Computed values

a one-atom-thick Ru film lattice-matched to Ir(111) was studied in RPBE (remark: the added element's arrangement is assumed), where its work function equals 5.0 eV.

Within r2SCAN+rVV10, the reaction MoCl4* → MoCl3* + Cl* (further dissociation; following MoCl5 → MoCl4* + Cl*; the grafted Mo is bonded to seven Co of the surface) on bare Co(0001) (0.84 nm² cell) (remark: not checked against measurements) is found to have a reaction energy of 0.23 eV.

The reaction N-H* + AlMe3 → N-AlMe2* + CH4 (AlMe3 = trimethylaluminium) on amorphous Si3N4 with 4.3 NH2 and 4.3 NH per nm² (1.16 nm² cell, gas at 10 Pa) was studied in transition-state theory on r2SCAN+rVV10 (remark: this method missed its lab check on sticking probabilities; its edge-sharing tetrahedra may be unusually reactive; one patch of a glass that a learned potential made; the slab has a lower form), where its Arrhenius activation energy of the reaction from the adsorbed state (250 °C) equals 0.89 eV, its log10 of the prefactor of the reaction from the adsorbed state in s⁻¹ (250 °C) equals 12.5, its log10 of the rate constant of the reaction from the adsorbed state in s⁻¹ (250 °C) equals 3.9, its log10 of the reverse rate constant in s⁻¹ (250 °C) equals 2.2 and its log10 of the reaction probability per collision (250 °C) equals -0.4.

Within DFT (r2SCAN), a Ga atom (bonded to 4 O; 3.99 Å from the defect) at an O vacancy (charge +2; the missing O was bonded to 1 In, 1 Ga and 2 Zn; nearest metals Zn at 2.4 Å, In at 2.4 Å, Zn at 2.6 Å, Ga at 2.8 Å and Ga at 3.6 Å) in amorphous In-Ga-Zn oxide (In:Ga:Zn = 1:1:2) (remark: not checked against measurements; a learned potential made the glass; includes a lasting rearrangement of the glass; without the cell's charged background, about 0.2 eV higher per unit of positive charge; with the core hole its sign may differ) is found to have an initial-state Ga 1s binding-energy shift (relative to its element's mean in the defect-free film) of 0.04 eV and an initial-state Ga 1s binding-energy shift (relative to the same atom without the defect) of 0.12 eV.